First-principles data

With HISS, we obtain for an oxygen atom occupying an antimony lattice site in zinc-blende GaSb (#216) (total magnetic moment 1 μB for q = 0 and 0 μB for q = -1, metastable configuration at q = -1) (remark: one charge is never the lowest (negative U); such values missed their lab check) an emission FWHM at 0 K for hole capture in charge state -1 of 0.16 eV.

With HSE06 on r2SCAN geometries, we obtain for an H atom (of a hydroxyl; nearest O at 0.972 and 2.11 Å; its O has Zn at 1.90 Å (which has 4 O), Zn at 2.18 Å (5 O), Zn at 2.30 Å (5 O)) at interstitial H (charge -1; as a hydroxyl; nearest metals Zn at 2.4 Å, Zn at 2.7 Å, Zn at 2.7 Å, In at 2.8 Å and In at 2.9 Å) in amorphous In-Zn mixed oxide with a molar In-to-Zn ratio of 2:1 (remark: such values missed their lab check, which had only other elements; a learned potential made the glass; it may ionize in a larger cell; metals trap two of the electrons, and in HSE06 such forms are almost never as stable as charge +1; includes a lasting rearrangement of the glass) a NQCC C_Q for ²H of 0.278 MHz and an asymmetry η<sub>Q</sub> of the quadrupole coupling tensor of 0.03.

Calculations on the reaction Si2Cl6* → SiCl2SiCl3* + Cl* on Si-terminated NiSi2(111) precovered with 7.8 Cl per nm² (1.15 nm² cell) with RPBE//rev-vdW-DF2 (remark: the surface itself rearranges; the layer rearranges into a higher form than its reference, and a lower one may exist; the saddle is mainly another motion than the bond's breaking) yield an apparent activation energy relative to the gas-phase reactant of 4.72 eV and a change in transition-state energy from the clean surface, with both energies relative to the gas of 3.25 eV.

With harmonic transition-state theory on rev-vdW-DF2, we obtain for Al(CH<sub>3</sub>CH(CH<sub>2</sub>)CH<sub>3</sub>)Br_ads → Al(CH<sub>3</sub>CH(CH<sub>2</sub>)CH<sub>3</sub>)_ads + Br_ads on Al-terminated D023-ZrAl<sub>3</sub>(110) (remark: this method missed its lab check on barriers) a log10 of the forward rate constant in s⁻¹ at 200 °C of 10.9, a log10 of the forward rate constant in s⁻¹ at 300 °C of 11.1, a log10 of the forward rate constant in s⁻¹ at 400 °C of 11.3 and a log₁₀(k_−1/s⁻¹), reverse step, per site with θ = 1 for each reacting adsorbate, T = 300 °C of 11.0.

Calculations on a suspended (100)-oriented film, 0.79 nm in thickness, of PtAl<sub>2</sub> (#225) (atomic layers: 5, termination: Al on both faces) with PBEsol on rescaled r2SCAN geometries (remark: not checked against measurements) yield a formation energy per atom relative to the bulk compound at 0 K (chemical potential of excess atoms taken from aluminum metal) of 0.387 eV atom⁻¹ and a nominal-area surface energy γ (0 K, excess atoms at the chemical potential of bulk Al metal) of 1.43 J m⁻².

Calculations on an O atom (bonded to 2 In and 1 Ga at 1.84 to 2.10 Å) in amorphous In-Ga mixed oxide with a molar In-to-Ga ratio of 2:1 (melt-quench model no. 4, without defects) with HSE06 on r2SCAN geometries (remark: such values missed their lab check; a learned potential made the glass) yield a ¹⁷O quadrupole coupling C_Q (eQV_zz/h) of 6.34 MHz.

Calculations on EtOH adsorbed on bare Ag(111) (coverage 0.87 per nm², intact) with r2SCAN+rVV10 yield a deformation energy of the substrate of 0.01 eV, an adsorbate strain energy (distortion/interaction analysis) of 0.01 eV, an interaction energy of the deformed adsorbate and surface of -0.57 eV and a non-local dispersion part of the adsorption energy of -0.27 eV.

Calculations on the Al PKA in AlN (#186) (wurtzite lattice, 4 N nearest neighbours, simulation cell of 192 atoms at 0 K, initial velocity at roughly 3° to [10-10] and 59° to the direction towards a bonded neighbour, along a line passing 0.5 Å from the N atom 3.6 Å in front) with r2SCAN molecular dynamics yield a peak displacement of the struck atom (11.9 eV recoil) of 1.75 Å, a peak displacement of the struck atom (14.3 eV recoil) of 1.89 Å, a peak displacement of the struck atom (17.2 eV recoil) of 2.03 Å, a peak displacement of the struck atom (20.6 eV recoil) of 2.17 Å, a peak displacement of the struck atom (24.8 eV recoil) of 2.31 Å and a peak displacement of the struck atom (29.7 eV recoil) of 2.48 Å.

With CCSD(T)//ωB97X-D3(BJ), we obtain for gaseous Fe(CO)(NO)2 (name: carbonyldinitrosyliron) (remark: not checked against measurements) a vertical ionisation energy (VIE) of 7.76 eV, an adiabatic ionization energy of 7.44 eV, an electron affinity (vertical) of 1.35 eV, an electron affinity E(optimized neutral) − E(optimized anion) of 1.66 eV and a vertical detachment energy of the anion of 1.67 eV.

Calculations on CH<sub>2</sub>CH* → CH<sub>2</sub>* + CH* on Hf/N-terminated HfN(100) with harmonic transition-state theory on optB88-vdW//rev-vdW-DF2 (remark: the same calculation in rev-vdW-DF2 missed its lab check on barriers) yield a log10 of the forward rate constant in s⁻¹ at 200 °C of -7.0, a log10 of the forward rate constant in s⁻¹ at 300 °C of -3.5, a log10 of the forward rate constant in s⁻¹ at 400 °C of -1.1 and a log₁₀(k_−1/s⁻¹), reverse step, per site with θ = 1 for each reacting adsorbate, T = 300 °C of 6.4.

With DD-RSH-CAM, we obtain for a calcium atom occupying a gallium lattice site in ordered Ga<sub>0.25</sub>Al<sub>0.75</sub>P (#215) (alloy with an ordered atomic arrangement) (remark: not converged with the cell's size; a lower state may be missing; this method missed its lab check on levels) a full width at half maximum of the emission band at 300 K for electron capture at charge 0 of 0.29 eV.

With ωB97X-D3(BJ), we obtain for the reactant complex (RC) for the insertion reaction TiI4 + SiHCl → Ti(SiHClI)I3 in the gas phase (in the singlet electronic state) a Ti–I separation for the bond that undergoes scission in the reaction of 2.64 Å, a Mayer bond index of the Ti-I bond that the reaction cleaves of 0.86, a r(Ti–Si) for the bond made in the reaction of 3.17 Å, a MBO(Ti–Si) for the bond formed during the reaction of 0.26, a r(Si–I) for the bond made in the reaction of 2.64 Å and a MBO(Si–I) for the bond formed during the reaction of 0.70.

Calculations on one impact of a neutral 25 eV Ar atom on H-terminated Si(110) (one H per surface Si atom) (impinging along the normal, aimed 0.1 Å from the highest Si, with the line 0.91 Å from an H atom 1.2 Å over the top and 0.10 Å from an Si atom in the top level, surface at 0 K) with DFT (r2SCAN) (remark: not checked against measurements; one trajectory, not a mean) yield a net energy change of the relaxed slab plus any departed species at rest, relative to the pristine slab and the free projectile of 4.61 eV.

With PBEsol on r2SCAN geometries, we obtain for dissolved V in WSi2 (I4/mmm) (rich limits set by the pure elements or spontaneous vacancies, ignoring other compounds) (remark: the same calculation in r2SCAN missed its lab check; may not be converged with the cell's size; this route is in doubt) a W-rich equilibrium activation enthalpy of diffusion via V_W, with its most stable site as the zero of energy of 9.99 eV and an equilibrium activation energy Q for diffusion via W vacancies in the Si-rich limit, measured from its lowest-energy site of 8.65 eV.

Calculations on N at a vacancy of Pt near Pt on Al's site in Pt<sub>2</sub>Al<sub>3</sub> (#164) (in place of one Al atom on the 2d site) with DFT-PBEsol (remark: not checked against measurements; a lower pair with a displaced host atom isn't counted) yield an E<sub>f</sub> − E<sub>f</sub>,min for N sites, Pt-rich limit bounded by zero native defect formation energy of 0.53 eV, an E<sub>f</sub> − E<sub>f</sub>,min for N sites, Al-rich limit bounded by zero native defect formation energy of 3.74 eV and a formation energy relative to the most stable N site, at the midpoint of the chemical potential range of 1.86 eV.

With PBEsol ΔSCF on r2SCAN+rVV10 geometries, we obtain for a C atom (bonded to N and 3 C; C-N 1.48 Å, C-C 1.54 to 1.57 Å) of intact adsorbed W(NtBu)2(NMe2)2 on bare β-Si3N4(0001) (coverage 0.67 per nm²) (remark: not checked against measurements; the surface is metastable, as it has a lower form; partly dissociated, with a bond stretched by over 18%) a core-level C 1s binding-energy shift (relative to C bonded to N and 3 C in gaseous W(NtBu)2(NMe2)2) of 1.44 eV.

Calculations on a titanium atom occupying a zirconium lattice site adjacent to a nitrogen atom occupying an oxygen lattice site in baddeleyite (ZrO<sub>2</sub>) (charge -1, on the O site with 4 Zr at 2.15 to 2.27 Å, atom: N with 1 Ti at 1.94 Å and 3 Zr at 2.17 to 2.29 Å, part of the defect) with DFT (r2SCAN) yield a ground-state Bader charge of N of -1.58 e.

With PBEsol on HSE06 geometries, we obtain for a hafnium atom occupying an aluminum lattice site adjacent to a fluorine atom occupying an oxygen lattice site in α-Al<sub>2</sub>O<sub>3</sub> (#167) (charge +1, spin 1/2, about C1 symmetry, nucleus: O with 4 Al at 1.88 to 2.04 Å, 3.03 Å from the atom with the most spin) an isotropic part of the ¹⁷O hyperfine tensor of -39.1 MHz, a ¹⁷O dipolar hyperfine coupling T (A∥ = a<sub>iso</sub> + 2T) of -2.92 MHz, a C<sub>Q</sub>(¹⁷O) of 2.26 MHz and a net unpaired spin inside the atomic Voronoi polyhedron of 0.029 electrons.

With DD-r2SCAN, we obtain for Rh on Si's site in 3C-SiC (F-43m) (net spin 0 μB at charge +1 and 1 μB at charge 0) (remark: the carrier changes its orbital on the way; from an extrapolated curve; such barriers missed their lab check, and real ones can be far lower) a classical activation energy for electron capture at charge +1, from the CC diagram of 0.16 eV.

Calculations on an O atom (neighbours Ga at 1.82 Å (which has 4 O), Ga at 1.86 Å (4 O), Zn at 1.98 Å (4 O)) in amorphous InGaZnO_x (In/Ga/Zn molar ratio 1/1/2) (defect-free, melt-quenched sample 8, broadened by 1 eV, energy scale aligned to the experimental peak of ZnO) with r2SCAN with a full core hole (remark: such values missed their lab check; a learned potential made the glass) yield an oxygen K-edge XAS onset (0.25 Mb cross-section threshold) of 532.78 eV, a spectral centroid E<sub>c</sub> of the oxygen K-edge absorption in the range 528 to 548 eV of 538.59 eV and an O K-edge absorption peak energy (single peak) of 535.4 eV.

Calculations on the gas-phase ligand exchange Ti(N(CH3)2)4 + SiH2Cl2 → TiH(N(CH3)2)3 + SiHCl2N(CH3)2 with PBE0-D3(BJ)//ωB97X-D3(BJ) (remark: not checked against measurements) yield a H(TS) − ΣH(isolated starting reactants) at 298 K for step 1 of 2 on the singlet path of -12.4 kJ mol⁻¹.

Calculations on one impact of a neutral 25 eV He atom on bare W(100) (incident along the normal, on a line that passes 1.18 Å from W at the top and 1.79 Å from W at the top, slab at 0 K, depths below the host's highest atom, negative above it) with r2SCAN molecular dynamics (remark: one trajectory, not a mean) yield a distance of the incident particle from the nearest target atom 212.7 fs into the simulation of 3.47 Å.

With hybrid DFT (HSE06), we obtain for Hf on Ge's site next to a vacancy of O in α-quartz GeO2 (P3121) (charge +1, spin 1/2, about C1 symmetry, nucleus: O with 2 Ge at 1.74 to 1.77 Å, 1.77 Å from the atom with the most spin) (remark: this charge is never the stable one) a principal component of A(¹⁷O) with the smallest absolute value of -71.1 MHz, a ¹⁷O HFC principal value A<sub>ii</sub> (second largest in magnitude) of -71.6 MHz, a principal component of A(¹⁷O) with the largest absolute value of -107 MHz and a core-polarization contribution to the ¹⁷O isotropic hyperfine coupling constant of 7.94 MHz.

Calculations on a shorted capacitor of wurtzite Al0.75Y0.25N (0001) between Ni(111) electrodes (8 cation planes thick, ordered alloy with zigzag chains of the rarer cation, fcc Ni strained to fit the film, abrupt single-domain model, at the interface that the polarization points away from) with r2SCAN+rVV10 (remark: not checked against measurements) yield a surface density of contacts between the film's Y and the electrode's Ni of 10.7 per nm², a d<sub>min</sub>(Y_film–Ni_electrode) of 2.73 Å and a mean separation of film Y and electrode Ni atoms in contact across the interface of 3.05 Å.